Calculations on a phosphorus-on-selenium substitution (site 2 of 6) in MgCd2Se3 (No. 8) (substitution level 1/12) with r2SCAN+rVV10 (remark: doubtful: the moment doesn't fit the electron count, so bands are partly filled on this k-mesh) yield a total spin magnetic moment of the cell of 0.770 Bohr magnetons and a maximum site-projected spin moment of 0.276 Bohr magnetons.
With r2SCAN+SOC, we obtain for LaYRuCu (1 1 0) (No. 216) (7.3 Å thin film) a near-Fermi-level density of states (DOS, window half-width ≈ 0.2 eV) of 0.703 states/eV per atom.
With PET-OMat-S (machine-learned potential), we obtain for Zr2Ge (I4/mmm) a GH of 54.09 GPa, a Hill-averaged Young's modulus of 139.6 GPa, an elastic constant C11 of 156.7 GPa, an elastic constant C12 of 125.0 GPa, an elastic constant C13 of 45.68 GPa and an elastic constant C33 of 254.9 GPa.
Calculations on aluminum at a substitutional site in gamma-Fe (substitution level 1/27) with DFT-PBEsol (remark: doubtful) yield a substitutional energy of -0.86 eV.